First-principles data

Q: What does PET-OMat-S (machine-learned potential) give for Y2Mn3CoSi4 in P-4m2, tetragonal?
A: The elastic stiffness constant C44 is 88.23 GPa, the Poisson's ratio (Voigt–Reuss–Hill average) is 0.258, the longitudinal acoustic velocity (polycrystalline average) is 6.320 km/s, the speed of sound (shear waves, polycrystal) is 3.610 km/s and the ΘD (elastic) is 479.6 K.

Task: estimate the PET-OMAD-S (machine-learned potential) result for ZrGaZn2 in I4/mmm, tetragonal.
Answer: elastic stiffness constant C44 15.99 GPa, Poisson's ratio (Voigt–Reuss–Hill average) 0.373, longitudinal acoustic velocity (polycrystalline average) 4.173 km/s, speed of sound (shear waves, polycrystal) 1.878 km/s and ΘD (elastic) 247.6 K

Task: estimate the PET-MAD-S 1.6 (machine-learned potential) result for B5P2AsSb2 in R3m.
Answer: elastic stiffness constant C44 97.59 GPa, Poisson's ratio (Voigt–Reuss–Hill average) 0.177, Vickers hardness HV from an empirical formula 16.48 GPa, longitudinal acoustic velocity (polycrystalline average) 7.503 km/s, speed of sound (shear waves, polycrystal) 4.699 km/s and ΘD (elastic) 630.4 K

Task: estimate the PET-OMat-S (machine-learned potential) result for Ag7Ni2 in I4/mmm, tetragonal.
Answer: elastic stiffness constant C44 50.64 GPa, Poisson's ratio (Voigt–Reuss–Hill average) 0.376, longitudinal acoustic velocity (polycrystalline average) 3.739 km/s, speed of sound (shear waves, polycrystal) 1.666 km/s and ΘD (elastic) 221.6 K

Task: estimate the PET-OMat-S+D3(BJ) (machine-learned potential) result for LaHI2 in P63/mmc, hexagonal.
Answer: elastic stiffness constant C44 9.52 GPa and Poisson's ratio (Voigt–Reuss–Hill average) 0.235

Task: estimate the PET-OMAD-S (machine-learned potential) result for ordered In0.25Al0.75N in R3m, rhombohedral.
Answer: elastic stiffness constant C44 77.05 GPa, Poisson's ratio (Voigt–Reuss–Hill average) 0.277, Vickers hardness HV from an empirical formula 13.83 GPa, longitudinal acoustic velocity (polycrystalline average) 8.143 km/s, speed of sound (shear waves, polycrystal) 4.523 km/s and ΘD (elastic) 661.2 K

Q: What does MACE-MPA-0 (machine-learned potential) give for ZrNi5Ag2 in I4/mmm, tetragonal?
A: The elastic stiffness constant C44 is 74.59 GPa, the Poisson's ratio (Voigt–Reuss–Hill average) is 0.322, the longitudinal acoustic velocity (polycrystalline average) is 5.024 km/s, the speed of sound (shear waves, polycrystal) is 2.574 km/s and the ΘD (elastic) is 358.1 K.

Task: estimate the EAM (force field) result for Fe2PtPdNi4 in P4/mmm, tetragonal.
Answer: elastic stiffness constant C44 90.43 GPa, Poisson's ratio (Voigt–Reuss–Hill average) 0.346, longitudinal acoustic velocity (polycrystalline average) 4.591 km/s, speed of sound (shear waves, polycrystal) 2.229 km/s and ΘD (elastic) 326.7 K

Q: What does MEAM (force field) give for CoNi5 in P4/mmm, tetragonal?
A: The elastic stiffness constant C44 is 128.4 GPa, the Poisson's ratio (Voigt–Reuss–Hill average) is 0.292, the longitudinal acoustic velocity (polycrystalline average) is 5.993 km/s, the speed of sound (shear waves, polycrystal) is 3.250 km/s and the ΘD (elastic) is 486.2 K.

Q: What does PET-MAD-S 1.6 (machine-learned potential) give for RbZnBi in P4/nmm, tetragonal?
A: The elastic stiffness constant C44 is 10.17 GPa, the Poisson's ratio (Voigt–Reuss–Hill average) is 0.243, the longitudinal acoustic velocity (polycrystalline average) is 2.404 km/s, the speed of sound (shear waves, polycrystal) is 1.401 km/s and the ΘD (elastic) is 144.1 K.

Task: estimate the PET-OMat-S (machine-learned potential) result for Ga4SbN3 in P63mc, hexagonal.
Answer: elastic stiffness constant C44 49.56 GPa, Poisson's ratio (Voigt–Reuss–Hill average) 0.378, longitudinal acoustic velocity (polycrystalline average) 4.626 km/s, speed of sound (shear waves, polycrystal) 2.049 km/s and ΘD (elastic) 275.7 K

Task: estimate the PET-MAD-S 1.6 (machine-learned potential) result for TiV2Ge2 in P4/mbm.
Answer: elastic stiffness constant C44 93.21 GPa, Poisson's ratio (Voigt–Reuss–Hill average) 0.255, longitudinal acoustic velocity (polycrystalline average) 6.168 km/s, speed of sound (shear waves, polycrystal) 3.535 km/s and ΘD (elastic) 478.2 K

Q: What does PET-OMat-S (machine-learned potential) give for TaNbN in P4/nmm, tetragonal?
A: The elastic stiffness constant C44 is 68.47 GPa, the Poisson's ratio (Voigt–Reuss–Hill average) is 0.352, the longitudinal acoustic velocity (polycrystalline average) is 5.469 km/s, the speed of sound (shear waves, polycrystal) is 2.613 km/s and the ΘD (elastic) is 368.7 K.

Task: estimate the PET-OMat-S (machine-learned potential) result for MnNi6Ga in P-6m2.
Answer: elastic stiffness constant C44 55.24 GPa, Poisson's ratio (Voigt–Reuss–Hill average) 0.315, longitudinal acoustic velocity (polycrystalline average) 5.422 km/s, speed of sound (shear waves, polycrystal) 2.817 km/s and ΘD (elastic) 417.7 K

Q: What does MACE-MPA-0 (machine-learned potential) give for VCu3 in P63/mmc, hexagonal (remark: not the ground state)?
A: The elastic stiffness constant C44 is 47.43 GPa, the Poisson's ratio (Voigt–Reuss–Hill average) is 0.336, the longitudinal acoustic velocity (polycrystalline average) is 4.976 km/s, the speed of sound (shear waves, polycrystal) is 2.473 km/s and the ΘD (elastic) is 354.1 K.

Q: What does PET-OMat-S (machine-learned potential) give for La3InN2 in P63/mmc?
A: The elastic stiffness constant C44 is 19.63 GPa, the Poisson's ratio (Voigt–Reuss–Hill average) is 0.314, the longitudinal acoustic velocity (polycrystalline average) is 3.942 km/s, the speed of sound (shear waves, polycrystal) is 2.051 km/s and the ΘD (elastic) is 239.0 K.